compound & system & method & remark & result \\
\hline
Ru(0001), with a full layer of H in fcc hollows & S atom (in a molecule with no bond to the surface; bonded to H and C) of intact adsorbed PhSH, coverage 0.99 per nm² & r²SCAN ΔSCF on r²SCAN+rVV10 geometries & its lab check passed, but had no case like this; a charge-transfer final state, so the main line may lie higher & S 2p3/2 core-level binding energy relative to E$_F$ (calibrated against one experimental peak) 163.33 eV \\
clean (0001) surface of hexagonal La$_2$O$_3$ & S atom (in F4S; bonded to 4 F) of reacted SF6 (split into F4S (on La) and 2 × F (on La)), 0.83 nm⁻² coverage & r²SCAN ΔSCF on r²SCAN+rVV10 geometries & its lab check passed, but had no case like this; other products may be lower; a little less sure, as it converged slowly; functionals disagree widely & S 2p3/2 BE (vs. E$_{vac}$ of the adsorbate-free surface, one-point calibration to experiment) 174.54 eV \\